a mean-field microkinetic model on RPBE//rev-vdW-DF2 (worse than guessing on published processes) gives thermal ALD of Co on Co(0001) from Co(Me-amd)2, then AlH3(N(CH3)3) (doses: 10 Pa for 2 s then 100 Pa for 10 s, with 5 s purges, Me-amd: N,N'-dimethylacetamidinate) (remark: this model missed its lab check; the model has no sink for the precursor's carbon, so any that stays limits growth; saturation is unsure, as dense layers rebuild the surface; the cycles deposit an excess of the co-reactant's metal, with solid CoAl favoured; the co-reactant alone keeps depositing its own metal) a net Co GPC at 100 °C of 0.00 atoms/nm², a net Co GPC at 200 °C of 0.00 atoms/nm², a net Co GPC at 300 °C of 0.00 atoms/nm² and a net Co GPC at 400 °C of 0.00 atoms/nm².

a mean-field microkinetic model on r2SCAN+rVV10//rev-vdW-DF2 (worse than guessing on published processes) gives the Co(acac)3/purge/SiH₃CH₃/purge thermal ALD cycle for CoSi₂ on CoSi₂(110) (Co/Si termination) (doses: 10 Pa for 2 s then 100 Pa for 10 s, with 5 s purges, acac: acetylacetonate) (remark: this model missed its lab check; the model has no sink for the precursor's carbon, so any that stays limits growth; no growth of CoSi2, with solid C favoured; that may be false, as this functional puts deposition too far uphill) a net Co GPC at 100 °C of 0.00 atoms/nm², a net Si GPC at 100 °C of 0.00 atoms/nm², a net Co GPC at 200 °C of 0.00 atoms/nm², a net Si GPC at 200 °C of 0.00 atoms/nm², a net Co GPC at 300 °C of 0.00 atoms/nm² and a net Si GPC at 300 °C of 0.00 atoms/nm².